DFT results

C6H8Cl6Cu2N4 (P-1), -1.6% biaxial strain in the (001) plane by rVV10 (remark: not the ground state; doubtful: the gap is so narrow that the bands may be inverted) → effective mass of electrons 2.53 m_0
Ga2Al2PSb3 (P1), P1 site ordering, fraction of unlike pairs = 42% by TASK → effective mass of electrons 0.18 m_0
Sr2SOCl2 (C2) by r²SCAN+D3(BJ) → effective mass of electrons 0.85 m_0
Cs2ScI5 (P4/mmm) by DFT (LDA) (remark: doubtful) → effective mass of electrons 2.86 m_0